Calculated properties

We ran r2SCAN meta-GGA on Sc3Bi2Se [Immm] and found that its energy of formation is -1.1 eV per atom.